{"compound": "Ge atom occupying an Ni site in amorphous Ni50Zr50", "system": "averaged over sites", "method": "PBEsol on r2SCAN geometries", "remark": "the same calculation in r2SCAN missed its lab check; a learned potential made the glass; only 2 sites gave a value; sites were chosen for an easy hop of the host's atom", "difference in vacancy-mediated diffusion activation energy from Ni self-diffusion, taken as barrier difference less vacancy binding energy [eV]": 0.09}